Simulation summary

Task: estimate the r²SCAN0 result for Pb5S2I6 (C2/m).
Answer: theoretical bandgap 3.39 eV
As measured, it has an optical gap of 2.0 eV (single crystal, 298 K, approximate value, reflectance).

Task: estimate the r2SCAN meta-GGA result for BiCdO2Cl (P21/m).
Answer: theoretical minimum direct band gap 3.57 eV